{"formula": "monoclinic HfO2", "sg": "P21/c", "case": "N on O's site next to interstitial Li, charge -1, spin 1/2, on the O site with 4 Hf at a mean 2.20 Å, about C1 symmetry, nucleus: Li with 3 O at 1.81 to 2.03 Å, 1 N at 2.04 Å and 6 Hf at 2.51 to 2.81 Å, part of the defect, 2.8 Å from the atom with the most spin", "xc": "PBEsol on HSE06 geometries", "remark": "this charge is never the stable one", "isotropic ⁷Li hyperfine coupling a [MHz]": 34.6, "axial ⁷Li hyperfine coupling b (A∥ = a + 2b) [MHz]": 2.78, "quadrupole coupling eQVzz/h of ⁷Li [MHz]": -0.11, "net spin on the atom (in its Voronoi cell) [electrons]": 0.132}
{"formula": "wurtzite ZnO", "sg": "P63mc", "case": "Li on Zn's site next to Mg on Zn's site, charge 0, spin 1/2, about Cs symmetry, nucleus: Li with 3 O at 1.88 to 1.89 Å, part of the defect, 2.5 Å from the atom with the most spin", "xc": "PBEsol on HSE06 geometries", "remark": "another electronic state than HSE06's", "isotropic ⁷Li hyperfine coupling a [MHz]": -1.05, "axial ⁷Li hyperfine coupling b (A∥ = a + 2b) [MHz]": 0.52, "quadrupole coupling eQVzz/h of ⁷Li [MHz]": -0.27, "net spin on the atom (in its Voronoi cell) [electrons]": 0.001}
{"formula": "InGaZnO4 (indium gallium zinc oxide)", "sg": "P2/m", "case": "Li-W pair (Li_Zn–W_In), Ga and Zn ordered in rows, charge +1, spin 1/2, on the In site with 6 O at a mean 2.19 Å, about C1 symmetry, nucleus: Li with 5 O at 1.93 to 2.23 Å, part of the defect, 3.62 Å from the atom with the most spin", "xc": "HSE06 hybrid DFT", "remark": "sensitive to the k-mesh", "isotropic ⁷Li hyperfine coupling a [MHz]": -0.03, "axial ⁷Li hyperfine coupling b (A∥ = a + 2b) [MHz]": 0.55, "quadrupole coupling eQVzz/h of ⁷Li [MHz]": -0.13, "net spin on the atom (in its Voronoi cell) [electrons]": 0.000}
{"formula": "wurtzite GaN", "sg": "P63mc", "case": "Fe on Ga's site next to Li on Ga's site, charge +1, spin 3, about Cs symmetry, nucleus: Li with 4 N at 1.97 to 2.20 Å, part of the defect, 3.09 Å from the atom with the most spin", "xc": "r²SCAN on HSE06 geometries", "remark": "may be spin-contaminated", "isotropic ⁷Li hyperfine coupling a [MHz]": -0.86, "axial ⁷Li hyperfine coupling b (A∥ = a + 2b) [MHz]": -0.32, "quadrupole coupling eQVzz/h of ⁷Li [MHz]": 0.22, "net spin on the atom (in its Voronoi cell) [electrons]": 0.057}